[scalar-relativistic PBE0] titanium–lanthanum neutral-atom pair in isolation, zero of energy at infinitely separated atoms, lowest electronic state obtained (remark: not checked against measurements): interatomic potential at 0.7 Å = 619.7 eV, interatomic potential at 0.8 Å = 388.3 eV, interatomic potential at 0.9 Å = 251.3 eV, interatomic potential at 1 Å = 160.2 eV, interatomic potential at 1.1 Å = 102.7 eV, interatomic potential at 1.2 Å = 67.14 eV
[scalar-relativistic Hartree-Fock] gallium–krypton neutral-atom pair in isolation, zero of energy at infinitely separated atoms, lowest electronic state obtained (remark: not checked against measurements): interatomic potential at 2 Å = 4.104 eV, interatomic potential at 2.2 Å = 2.331 eV, interatomic potential at 2.4 Å = 1.360 eV, interatomic potential at 2.6 Å = 0.803 eV, interatomic potential at 2.8 Å = 0.475 eV, interatomic potential at 3 Å = 0.279 eV
[scalar-relativistic PBE0] rubidium–yttrium neutral-atom pair in isolation, zero of energy at infinitely separated atoms, lowest electronic state obtained (remark: not checked against measurements): interatomic potential at 1.3 Å = 66.96 eV, interatomic potential at 1.4 Å = 46.99 eV, interatomic potential at 1.5 Å = 33.36 eV, interatomic potential at 1.6 Å = 23.73 eV, interatomic potential at 1.8 Å = 12.09 eV, interatomic potential at 2 Å = 6.123 eV
[scalar-relativistic PBE0] nickel–rhenium neutral-atom pair in isolation, zero of energy at infinitely separated atoms, lowest electronic state obtained (remark: not checked against measurements; lacks spin-orbit coupling, which matters here): interatomic potential at 1 Å = 138.9 eV, interatomic potential at 1.1 Å = 83.04 eV, interatomic potential at 1.2 Å = 49.78 eV, interatomic potential at 1.3 Å = 29.84 eV, interatomic potential at 1.4 Å = 17.81 eV, interatomic potential at 1.5 Å = 10.14 eV
[scalar-relativistic ωB97M-V] an isolated pair of neutral Ga and Xe atoms, lowest electronic state found, relative to the separate atoms (remark: not checked against measurements): interatomic potential at 2.2 Å = 2.760 eV, interatomic potential at 2.4 Å = 1.428 eV, interatomic potential at 2.6 Å = 0.713 eV, interatomic potential at 2.8 Å = 0.329 eV, interatomic potential at 3 Å = 0.126 eV, interatomic potential at 3.25 Å = 0.007 eV
[scalar-relativistic Hartree-Fock] sulfur–technetium neutral-atom pair in isolation, zero of energy at infinitely separated atoms, lowest electronic state obtained (remark: not checked against measurements): interatomic potential at 0.6 Å = 733.5 eV, interatomic potential at 0.7 Å = 450.3 eV, interatomic potential at 0.8 Å = 283.2 eV, interatomic potential at 0.9 Å = 177.6 eV, interatomic potential at 1 Å = 111.8 eV, interatomic potential at 1.1 Å = 71.03 eV
[scalar-relativistic PBE0] an isolated pair of neutral B and Pd atoms, lowest electronic state found, relative to the separate atoms (remark: not checked against measurements): interatomic potential at 0.4 Å = 901.3 eV, interatomic potential at 0.45 Å = 652.9 eV, interatomic potential at 0.5 Å = 485.6 eV, interatomic potential at 0.6 Å = 281.6 eV, interatomic potential at 0.7 Å = 163.9 eV, interatomic potential at 0.8 Å = 92.19 eV
[scalar-relativistic PBE0] calcium–rhodium neutral-atom pair in isolation, zero of energy at infinitely separated atoms, lowest electronic state obtained (remark: not checked against measurements): interatomic potential at 2 Å = -1.587 eV
[scalar-relativistic ωB97M-V] an isolated pair of neutral Pt and Hg atoms, lowest electronic state found, relative to the separate atoms (remark: not checked against measurements): interatomic potential at 1 Å = 361.8 eV, interatomic potential at 1.1 Å = 232.3 eV
[scalar-relativistic PBE0] sodium–bismuth neutral-atom pair in isolation, zero of energy at infinitely separated atoms, lowest electronic state obtained (remark: not checked against measurements; lacks spin-orbit coupling, which matters here): interatomic potential at 0.9 Å = 190.9 eV, interatomic potential at 1 Å = 122.2 eV, interatomic potential at 1.1 Å = 79.01 eV, interatomic potential at 1.2 Å = 52.00 eV, interatomic potential at 1.3 Å = 34.94 eV, interatomic potential at 1.4 Å = 23.96 eV
[scalar-relativistic r2SCAN] an isolated pair of neutral Ar and Te atoms, lowest electronic state found, relative to the separate atoms (remark: not checked against measurements): interatomic potential at 0.25 Å = 9715.1 eV, interatomic potential at 0.3 Å = 6449.0 eV, interatomic potential at 0.35 Å = 4354.6 eV, interatomic potential at 0.4 Å = 3060.6 eV, interatomic potential at 0.45 Å = 2228.0 eV, interatomic potential at 0.5 Å = 1673.2 eV
[scalar-relativistic ωB97M-V] silver–antimony neutral-atom pair in isolation, zero of energy at infinitely separated atoms, lowest electronic state obtained (remark: not checked against measurements): interatomic potential at 0.35 Å = 9035.6 eV, interatomic potential at 0.4 Å = 6254.9 eV, interatomic potential at 0.45 Å = 4534.7 eV, interatomic potential at 0.5 Å = 3379.6 eV, interatomic potential at 0.6 Å = 1924.2 eV, interatomic potential at 0.7 Å = 1109.3 eV
[scalar-relativistic ωB97M-V] an isolated pair of neutral Ne and Pt atoms, lowest electronic state found, relative to the separate atoms (remark: not checked against measurements): interatomic potential at 0.25 Å = 7473.3 eV, interatomic potential at 0.3 Å = 4779.1 eV, interatomic potential at 0.35 Å = 3198.6 eV, interatomic potential at 0.4 Å = 2229.4 eV, interatomic potential at 0.45 Å = 1597.7 eV, interatomic potential at 0.5 Å = 1162.4 eV
[scalar-relativistic ωB97M-V] germanium–zirconium neutral-atom pair in isolation, zero of energy at infinitely separated atoms, lowest electronic state obtained (remark: not checked against measurements): interatomic potential at 2.2 Å = -1.629 eV
[scalar-relativistic PBE0] xenon–tantalum neutral-atom pair in isolation, zero of energy at infinitely separated atoms, lowest electronic state obtained (remark: not checked against measurements; lacks spin-orbit coupling, which matters here): interatomic potential at 2 Å = 6.857 eV, interatomic potential at 2.2 Å = 3.108 eV, interatomic potential at 2.4 Å = 1.394 eV, interatomic potential at 2.6 Å = 0.654 eV, interatomic potential at 2.8 Å = 0.325 eV, interatomic potential at 3 Å = 0.171 eV
[scalar-relativistic MP2] carbon–iodine neutral-atom pair in isolation, zero of energy at infinitely separated atoms, lowest electronic state obtained (remark: not checked against measurements): interatomic potential at 0.2 Å = 6052.8 eV, interatomic potential at 0.25 Å = 3760.2 eV, interatomic potential at 0.3 Å = 2476.1 eV, interatomic potential at 0.35 Å = 1723.4 eV, interatomic potential at 0.4 Å = 1250.7 eV, interatomic potential at 0.45 Å = 928.0 eV
[scalar-relativistic PBE0] rhodium–xenon neutral-atom pair in isolation, zero of energy at infinitely separated atoms, lowest electronic state obtained (remark: not checked against measurements): interatomic potential at 2.4 Å = -0.074 eV, interatomic potential at 2.6 Å = -0.169 eV
[scalar-relativistic PBE0] an isolated pair of neutral Zn and Rh atoms, lowest electronic state found, relative to the separate atoms (remark: not checked against measurements): interatomic potential at 2.2 Å = -0.846 eV
[scalar-relativistic ωB97M-V] an isolated pair of neutral Li and B atoms, lowest electronic state found, relative to the separate atoms (remark: not checked against measurements): interatomic potential at 1.2 Å = 3.569 eV, interatomic potential at 1.3 Å = 2.091 eV, interatomic potential at 1.4 Å = 1.009 eV, interatomic potential at 1.5 Å = 0.247 eV, interatomic potential at 1.6 Å = -0.266 eV, interatomic potential at 1.8 Å = -0.894 eV
[scalar-relativistic Hartree-Fock] lithium–neon neutral-atom pair in isolation, zero of energy at infinitely separated atoms, lowest electronic state obtained (remark: not checked against measurements): interatomic potential at 0.25 Å = 483.3 eV, interatomic potential at 0.3 Å = 326.1 eV, interatomic potential at 0.35 Å = 232.8 eV, interatomic potential at 0.4 Å = 175.1 eV, interatomic potential at 0.45 Å = 138.2 eV, interatomic potential at 0.5 Å = 112.7 eV
[scalar-relativistic r2SCAN] an isolated pair of neutral Cl and Tc atoms, lowest electronic state found, relative to the separate atoms (remark: not checked against measurements; r2SCAN's free Tc atom has a configuration that isn't the lowest in CCSD(T)): interatomic potential at 1.5 Å = 9.120 eV, interatomic potential at 1.6 Å = 4.183 eV, interatomic potential at 1.8 Å = -1.185 eV, interatomic potential at 2 Å = -3.226 eV
[scalar-relativistic r2SCAN] lithium–vanadium neutral-atom pair in isolation, zero of energy at infinitely separated atoms, lowest electronic state obtained (remark: not checked against measurements): interatomic potential at 0.07 Å = 8781.7 eV, interatomic potential at 0.1 Å = 5198.8 eV, interatomic potential at 0.125 Å = 3667.3 eV, interatomic potential at 0.15 Å = 2722.3 eV, interatomic potential at 0.2 Å = 1639.4 eV, interatomic potential at 0.25 Å = 1048.4 eV
[scalar-relativistic MP2] calcium–iron neutral-atom pair in isolation, zero of energy at infinitely separated atoms, lowest electronic state obtained (remark: not checked against measurements; less sure, as one determinant describes the pair poorly): interatomic potential at 1.8 Å = 2.444 eV
[scalar-relativistic Hartree-Fock] beryllium–rhenium neutral-atom pair in isolation, zero of energy at infinitely separated atoms, lowest electronic state obtained (remark: not checked against measurements): interatomic potential at 0.45 Å = 661.2 eV, interatomic potential at 0.5 Å = 483.5 eV, interatomic potential at 0.6 Å = 274.3 eV